compound  symmetry  functional  result  experiment
cubic CoFeP  F-43m  r²SCAN  bulk modulus 190 GPa  -
olivine-type CaGeMnO$_{4}$  -  r²SCAN+U  shear modulus 46 GPa; Young's modulus 121 GPa  -
triclinic As$_{22}$MoSe$_{24}$SnTe$_{12}$  P1  r²SCAN+rVV10  energy of formation -0.11 eV per atom  -
trigonal MgSrTe$_{2}$  P-3m1  DD-r²SCANH with spin-orbit coupling  calculated band gap 2.31 eV  -
Pb₄Sb₅AsO₁₈Br₂  P3, no. 143  HSE06+D3  volume 16.1 Å³ per atom  -
Ruddlesden-Popper BaFe$_{2}$La$_{2}$O$_{7}$  -  r²SCAN+U  volume 13.4 Å³ per atom  -
rhombohedral Ba$_{4}$F$_{17}$Y$_{3}$  R-3  HSE  calculated least direct gap 8.59 eV; calculated band gap with spin-orbit coupling 8.58 eV  -
Cs2O  Fd-3m  r²SCAN+rVV10  density 4.87 g/cm³; energy above competing phases -150 meV/atom; cohesive energy 2.66 eV/atom  Cs2O (R-3m): cohesive energy 2.58 eV per atom (heats of formation); Cs2O (hexagonal, R-3m): density 4.65 g/cm³ (298 K)